gaseous AlCl2(NMe3), name: dichloro(trimethylamine)aluminium; G0W0@ωB97X-D3(BJ)//ωB97X-D3(BJ) (remark: not checked against measurements); binding energy of occupied level 1, counted from the highest, with levels of like energy grouped 7.3 eV; binding energy of occupied level 2, counted from the highest, with levels of like energy grouped 10.9 eV; binding energy of occupied level 3, counted from the highest, with levels of like energy grouped 11.1 eV; binding energy of occupied level 4, counted from the highest, with levels of like energy grouped 11.2 eV; binding energy of occupied level 5, counted from the highest, with levels of like energy grouped 11.5 eV; binding energy of occupied level 6, counted from the highest, with levels of like energy grouped 12.1 eV
gaseous Zn(EtCp)2, name: bis(ethylcyclopentadienyl)zinc; G0W0@ωB97X-D3(BJ)//ωB97X-D3(BJ); binding energy of occupied level 1, counted from the highest, with levels of like energy grouped 7.5 eV